a freestanding (011)-oriented HfO2 thin film 7 cation layers thick, cut from the ferroelectric orthorhombic Pca2_1 phase (without surface passivation, polar axis along [001]) was studied in PBEsol on r2SCAN+rVV10 geometries (remark: not checked against measurements), where its energy of the crystal that it was cut from relative to the bulk monoclinic (P21/c) phase equals 60.0 meV per cation.

Within LDA on r2SCAN+rVV10 geometries, a free-standing (001) slab of tetragonal (P42/nmc) Hf0.5Zr0.5O2 with 6 cation layers (Miller indices referred to a 3.6 × 3.6 × 5.2 Å cell, alternating Hf and Zr planes, 2 O each replaced by 2 F per surface per 26 Å² cell) (remark: not checked against measurements) is found to have an energy of the crystal that it was cut from relative to the bulk monoclinic (P21/c) phase of 84.5 meV per cation.

Within LDA on r2SCAN+rVV10 geometries, a free-standing (110) slab of nonpolar orthorhombic (Pbcn) ZrO2 with 4 cation layers (orientation given for a 5.0 × 5.6 × 5.2 Å bulk cell, each surface carrying 2 adsorbed H2O per 39 Å²) (remark: not checked against measurements) is found to have an energy of the crystal that it was cut from relative to the bulk monoclinic (P21/c) phase of 198.1 meV per cation.